First-principles data

When Sc2Pd3Sn2 (space group R3m, rhombohedral) is calculated with r2SCAN, the L* is 73, the a* (CIELAB colour) is 6, the CIE b* is 8 and the C* (CIELAB color) is 10.
When C8H4CuN4NiS4 (space group P4_2/mmc, tetragonal) is calculated with r2SCAN+rVV10, the L* is 39, the a* (CIELAB colour) is 6, the CIE b* is -15 and the C* (CIELAB color) is 16.
When Li2RhGa (space group F-43m, cubic) is calculated with r2SCAN, the L* is 84, the a* (CIELAB colour) is 0.00, the CIE b* is 5 and the C* (CIELAB color) is 5.
We ran r2SCAN on Y4CoAg3 (space group P4/mmm) and found that its L* is 69, its a* (CIELAB colour) is 3, its CIE b* is 3 and its C* (CIELAB color) is 4.